First-principles data

Calculations on InLiO in P4/mmm with PBE yield a density of states within about 0.2 eV of the Fermi level of 0.160 states/eV per atom and a mean Fermi velocity of 7.453 10⁵ m/s.
Calculations on the (11-20) surface of Li5Cl3Br2 in R-3m (7.2 Å film) with PET-MAD-S 1.6+D3(BJ) (machine-learned potential) yield a surface energy of 0.4 J/m2.
With PET-MAD-S 1.6 (machine-learned potential), we obtain for Ge substituting for Sb in Ag3SbSe3 in R3c (1 in 4) (remark: doubtful: it relaxed to a cell whose proportions differ from the given one's by over 8%) a substitution energy of 0.5 eV.
Calculations on Ti4HfN5 in Immm with WC yield a density of states within about 0.4 eV of the Fermi level of 0.402 states/eV per atom.
Calculations on ilmenite-type SnMgO3 with PBEsol (remark: doubtful: it includes the strain energy of another functional's geometry) yield an energy of formation of -2.2 eV/atom.
Calculations on the (11-20) surface of Ga2BAs3 in P3m1 (5.8 Å film) with PBE+D3(BJ) yield an ionization energy of 5.0 eV.
With PBEsol, we obtain for In2Ga3BAl2P8 in Pm (remark: doubtful) a static permittivity of 13.
Calculations on a (001)-cut slab of Pd (about 10 Å thick, with Ir for the outermost Pd) with WC yield a density of states within about 0.2 eV of the Fermi level of 1.638 states/eV per atom.
With MACE-MPA-0 (machine-learned potential), we obtain for the (11-20) PbSbAsO6 surface in P312 (10.4 Å film) a surface energy of 0.7 J/m2.
Calculations on the (11-20) AlIn2P2As surface in P3m1 (8.3 Å film) with PBE yield an ionization energy of 5.3 eV.
Calculations on the (010) FeTeS surface in Pmn21 (4.9 Å film) with PBE (remark: doubtful) yield a theoretical band gap of 0.0 eV.
Calculations on PbInTe2 in P4/mmm with PBEsol yield a volume of 31 Å³/atom.
With r2SCAN, we obtain for Si substituting for B (site 1 of 4) in B12AsP in R3m (1 in 48) a lattice constant a of 6.101 Å, a lattice constant c of 11.96 Å, a mean distance from the doped site to its 6 nearest neighbours of 2.008 Å and a change in volume per atom of 2.038 %.
Calculations on Zn5CdSe6 in P3m1 with LDA yield an energy of formation of -0.6 eV/atom.
With vdW-DF2, we obtain for a (001) film of TiC (about 11 Å thick, with Nb for the outermost Ti) a work function of 3.6 eV.
With PBE+D3(BJ), we obtain for GaLiS2 in C2 a static permittivity of 9.
With PBEsol, we obtain for Cd substituting for Li in Li2AgP in P63/mmc (6.25% Cd) a density of states within about 0.4 eV of the Fermi level of 0.103 states/eV per atom.
Calculations on BiVS4 in P-6m2 with PBE+D3(BJ) yield a lattice constant a of 3.407 Å and a lattice constant c of 12.00 Å.
Calculations on Mo2Ti2CN in I-4m2 with WC yield a density of states within about 0.4 eV of the Fermi level of 0.698 states/eV per atom.
Calculations on Al4In4P4SbAs3 in Cm with SevenNet-l3i5 (machine-learned potential) yield a volume of 26 Å³/atom.
Calculations on the (001) B20 MnSi surface (4.5 Å film) with RPBE yield a theoretical band gap of 0.0 eV. As measured, bulk MnSi (P213) has a band gap of 0 eV (a metal, no gap).
Calculations on CSi3 in P-4m2 with MS2 yield a density of states within about 0.4 eV of the Fermi level of 0.101 states/eV per atom.
With HSE06@PBE, we obtain for the (100) Ge2Si surface in Imma (4.0 Å film, hydrogen-capped) a theoretical smallest direct gap of 2.862 eV.
With LAK, we obtain for a neutral N interstitial defect in InHg in R-3m (32-atom cell, Hg-rich) (remark: doubtful: it includes the strain energy of another functional's geometry) a defect formation energy of 1.1 eV.
Calculations on the (010) NbTaLi2O6 surface in Amm2 (13.1 Å film) with PBE yield an ionization energy of 7.5 eV.
Calculations on a neutral Cl vacancy in La5Pb3Cl in P63/mcm (36-atom cell) with PBEsol (remark: doubtful) yield a net spin moment of the cell of 0.971 μB.
Calculations on LaSi2TaO8 in I-4m2 with PBEsol yield a theoretical widest gap near the Fermi level of 3.020 eV and a theoretical gap between filled and empty levels of 3.020 eV.
With r2SCAN, we obtain for FeB in Pnma a net moment of 1.0 μB/atom. Experiment gives FeB (Pnma) a saturation moment per atom of 0.56 μB (extrapolated to 0 K).
With WC, we obtain for the (001) MoW2Si6 surface in C2/m (8.9 Å film) a work function of 3.9 eV.
With r2SCAN, we obtain for a neutral vacancy on the Cs sublattice in NaCl-type CsCl (32-atom cell) (remark: doubtful) a net spin moment of the cell of 0.989 μB.
With PBE, we obtain for the (11-20) AlBAs2 surface in R3m (9.3 Å film) a surface energy of 0.5 J/m2.
With PBE, we obtain for Sb at the S position (site 3 of 5) in Zn6S5Se in P3m1 (1 in 20) a lattice constant a of 3.898 Å, a lattice constant c of 19.25 Å, a mean distance from the doped site to its 4 nearest neighbours of 2.571 Å and a change in volume per atom of 1.892 %.